DFT results

With HISS, we obtain for LiO₈ (P1̄) a calculated VBM–CBM gap of 0.0 eV.
Calculations on Mg4AuTl (I422) with AM05+SOC yield a calculated VBM–CBM gap of 0.0 eV.
Calculations on SrTa2O6 (P4/mmm) with r2SCAN meta-GGA yield a calculated VBM–CBM gap of 2.7 eV. When SrTa2O6 (phase not stated) is measured, the band gap is 4.4 eV (powder).
Calculations on Mg7ZnO8 (R-3m) with sX-LDA yield a calculated VBM–CBM gap of 5.4 eV.
Calculations on LiAgPb₂I₆ (R3) (at 2 gigapascals) with DSH yield a calculated VBM–CBM gap of 3.5 eV.
With HSE06 hybrid DFT, we obtain for Ba₂LaAsO₆ (C2/m) a calculated VBM–CBM gap of 5.6 eV.
With HSE06 hybrid DFT, we obtain for Ta (Im3̄m) (+2.4% uniaxial strain parallel to [111]) a calculated VBM–CBM gap of 0.0 eV. In experiments on unstrained Ta (Im-3m), the band gap is 0 eV (a metal, no gap).
Calculations on TiAuAl (F4̄3m) (keeping the ZrAuAl lattice) with HSE06 hybrid DFT yield a calculated VBM–CBM gap of 0.9 eV.
Calculations on CaSn₃Se₄ (Pm3̄m) with HSE06 hybrid DFT (remark: doubtful: the run may have ended in a false, metastable or unconverged electronic or spin state) yield a calculated VBM–CBM gap of 0.2 eV.
Calculations on BaZnF₅ (C2/c) with HSE06 hybrid DFT yield a calculated VBM–CBM gap of 0.0 eV.
Calculations on VRuCoPt (Pmmm) with r2SCAN meta-GGA yield a calculated VBM–CBM gap of 0.0 eV.
With mBEEF, we obtain for Sn₃Si₄C₃ (R3m) (+2% biaxial strain parallel to (0001)) a calculated VBM–CBM gap of 0.0 eV.
Calculations on Al₃Au₄Sn (Im3̄m) with HSE06 hybrid DFT yield a calculated VBM–CBM gap of 0.0 eV.
With HSEsol+SOC, we obtain for ordered AlAs₀.₂Sb₀.₈ (R3m) a calculated VBM–CBM gap of 0.8 eV.
With sX-LDA, we obtain for In4Al2P3Sb3 (P3m1) (+0.8% uniaxial strain along [11-20]) a calculated VBM–CBM gap of 0.0 eV.
Calculations on ZnSc₂Hf (P4/mmm) (keeping the MgSc₂Hf lattice) with DFT (PBEsol) yield a calculated VBM–CBM gap of 0.0 eV.